Computed values

triclinic Na₃InI₂Cl₄ (P-1) | r²SCAN | average bond length from I to its 4 closest atoms 3.145 angstrom